CaBiS3 (C2/m, #12) by PET-OMAD-S (machine-learned potential) → lowest zone-center optical phonon frequency (negative if imaginary) 33.93 cm-1